First-principles data

- low-density a-InGaZnO₄ model with ρ = 5.24 g·cm⁻³, O atom (bonded to 1 Ga and 2 Zn; 3.67 Å from the defect) at interstitial H (charge -1; as H on metal; nearest metals In at 1.7 Å, Ga at 2.7 Å, Zn at 3.0 Å, Zn at 3.3 Å and Ga at 3.5 Å): LAK on r2SCAN geometries (remark: such values missed their lab check; a learned potential made the glass; usually not the lowest form at this charge) C_Q (e²qQ/h) of ¹⁷O -4.07 MHz